Calculated properties

Formula & Case & Theory & Result \\
\hline
alpha-GaN & tin–nitrogen defect pair ($\mathrm{Sn_{Ga}}$–$\mathrm{N_{i}}$), charge 0, atom: Sn with 5 N at 2.05 to 2.08 Å, part of the defect & r²SCAN & ground-state Bader charge of Sn 2.12 e \\
cassiterite (SnO$_{2}$) & zirconium atom occupying a tin lattice site ($\mathrm{Zr_{Sn}}$), charge 0, atom: Sn with 6 O at 2.05 to 2.07 Å, 3.7 Å from the defect & r²SCAN & ground-state Bader charge of Sn 2.58 e; Sn Bader charge variation ΔQ with respect to the perfect lattice 0.00 e \\
wurtzite ZnO & fluorine–tin defect pair ($\mathrm{F_{O}}$–$\mathrm{Sn_{Zn}}$), charge +1, atom: Sn with 3 O at 2.09 to 2.10 Å, part of the defect & r²SCAN & ground-state Bader charge of Sn 1.42 e \\
(0001)-oriented α-Al$_{2}$O$_{3}$ with its surface hydroxylated to 15.3 bridging OH per nm² & Sn atom (bonded to 4 O, and to O of the surface) of intact adsorbed Sn(OMe)4, adsorbed at a surface density of 0.73 × 10¹⁴ per cm² & r2SCAN on r2SCAN+rVV10 geometries & Bader charge on Sn in the ground state 2.46 e; Bader atomic charge q(Sn) in the core-hole final state, hole charge counted 2.73 e; increase in the adsorbate's Bader electron population with the core hole (an overestimate of the charge transfer) 0.20 \\